crystal	space group	system	functional	D(E) averaged from about 0.4 eV below to about 0.4 eV above E_F [states/eV per atom]
TiHf2NbTe8	P1, no. 1	P substituting for Te (P_{Te}) (site 8 of 8), 1 of 16 replaced	SCAN+rVV10	0.370
Sc4Ni6SiGe	P-3m1, no. 164	-	TM	0.606
Ba4Rh2AuZn	P-6m2, no. 187	neutral Zn vacancy defect (Vac_{Zn}), 32-atom simulation cell	r2SCAN meta-GGA	0.698
WAl3	Pmm2	neutral W-on-Al antisite (site 1 of 3), 32-atom cell	DFT (PBEsol)	0.398